Calculated properties

When BaIrAlO6 [P312] is calculated with MACE-MPA-0+D3(BJ) (machine-learned potential), the bulk modulus B0 is 92 GPa. When Sr_Ca[0] (next to 4 Ba, 6 Ca and 2 Sr) in Ca8Sr3Ba3 [P-1, no. 2] (supercell of 28 atoms) is calculated with PBEsol, the N(E) within ~0.4 eV of EF is 1.421 states/eV per atom. When a (010) film of IrGa2O6 (about 10 Å thick (on the ordered crystal's own axes), with Se for the outermost O) is calculated with PBEsol, the magnetization M is 0.01 Bohr magnetons per atom. We ran r2SCAN on Sb_Mg in ordered Mg0.25Cd0.5Hg0.25S [Pm, no. 6] (1 of 4 replaced) and found that its unit-cell edge length a is 6.735 Å, its cell length b is 4.251 Å, its cell parameter along the c axis is 7.090 Å, its average of the 4 shortest interatomic distances from the doping site is 2.648 Å and its per-atom volume change ΔV/V0 is 2.116 %. When a sheet of VMn3Te8 is calculated with r2SCAN (remark: doubtful: the moment doesn't fit the electron count, so bands are partly filled on this k-mesh), the largest atomic spin magnetic moment is 3.642 μB. When the (001) surface of W2Mo [I4/mmm] (9.4 Å film) is calculated with LDA, the calculated Eg is 0.00 eV. We ran r2SCAN on GaPt2Fe(100) surface [I4/mmm, no. 139] (t_film = 5.8 Å) (remark: doubtful: the run may have ended in a false, metastable or unconverged electronic or spin state) and found that its work function Φ is 4.90 eV. We ran SOGGA on Au3FeCr2Hf3Si6 [F222, no. 22] (remark: doubtful: it includes the strain energy of another functional's geometry) and found that its enthalpy of mixing ΔH_mix from the I-4m2 end members HfFeAuSi2 and HfCrAuSi2 is 9.942 meV atom⁻¹.